Simulation summary

According to r2SCAN, F on O's site next to interstitial H in monoclinic ZrO2 (P21/c) (charge 0, on the O site with 3 Zr at 2.05 to 2.16 Å) has a Bader effective charge of an individual Zr atom at a distance of 1.8 Å from the defect center of 2.60 e, a Bader effective charge of an individual O atom at a distance of 2.4 Å from the defect center of -1.36 e, a Bader effective charge of an individual Zr atom at a distance of 2.5 Å from the defect center of 2.66 e, a Bader effective charge of an individual O atom at a distance of 2.5 Å from the defect center of -1.29 e, a Bader effective charge of an individual Zr atom at a distance of 2.6 Å from the defect center of 2.67 e and a Bader effective charge of an individual O atom at a distance of 2.7 Å from the defect center of -1.30 e.